Computed values

[HSE06 with spin-orbit coupling] Sb2Te3 (R-3m): ΔEg (smallest vertical gap minus band gap, HSE06 with SOC) = 0.03 eV, decrease in the HSE06 bandgap on including SOC = 0.04 eV
[HSE06 with spin-orbit coupling] AgZn2BO4 (Pmn21): ΔEg (smallest vertical gap minus band gap, HSE06 with SOC) = 0.68 eV, decrease in the HSE06 bandgap on including SOC = 0.02 eV
[HSE06 with spin-orbit coupling] BiInS₃ (Pnma, No. 62): ΔEg (smallest vertical gap minus band gap, HSE06 with SOC) = 0.33 eV, decrease in the HSE06 bandgap on including SOC = 0.35 eV
[HSE06 with spin-orbit coupling] In₃AsP₂ (Cc, No. 9): ΔEg (smallest vertical gap minus band gap, HSE06 with SOC) = 0.00 eV, decrease in the HSE06 bandgap on including SOC = 0.06 eV
[HSE06 with spin-orbit coupling] double perovskite Sr₂LaBiO₆: ΔEg (smallest vertical gap minus band gap, HSE06 with SOC) = 0.42 eV, decrease in the HSE06 bandgap on including SOC = 0.00 eV
[HSE06 with spin-orbit coupling] Ti₂SnO₆ (P-31m, No. 162): ΔEg (smallest vertical gap minus band gap, HSE06 with SOC) = 0.49 eV, decrease in the HSE06 bandgap on including SOC = 0.00 eV
[HSE06 with spin-orbit coupling] Ba3Al2N4 (Pnna): ΔEg (smallest vertical gap minus band gap, HSE06 with SOC) = 0.09 eV, decrease in the HSE06 bandgap on including SOC = 0.00 eV
[HSE06 with spin-orbit coupling] Ca3Mg2Cu2P4 (P-3m1): ΔEg (smallest vertical gap minus band gap, HSE06 with SOC) = 1.02 eV, decrease in the HSE06 bandgap on including SOC = 0.01 eV
[HSE06 with spin-orbit coupling] In₂BiP (I-42d, No. 122): ΔEg (smallest vertical gap minus band gap, HSE06 with SOC) = 0.04 eV, decrease in the HSE06 bandgap on including SOC = -0.06 eV
[HSE06 with spin-orbit coupling] Ba₂Sr(AsO₄)₂ (R-3m, No. 166): ΔEg (smallest vertical gap minus band gap, HSE06 with SOC) = 0.21 eV, decrease in the HSE06 bandgap on including SOC = 0.01 eV
[HSE06 with spin-orbit coupling] La3BiS6 (P21/m): ΔEg (smallest vertical gap minus band gap, HSE06 with SOC) = 0.03 eV, decrease in the HSE06 bandgap on including SOC = 0.03 eV
[HSE06 with spin-orbit coupling] PbS₂ (I4/mcm, No. 140): ΔEg (smallest vertical gap minus band gap, HSE06 with SOC) = 0.87 eV, decrease in the HSE06 bandgap on including SOC = 0.28 eV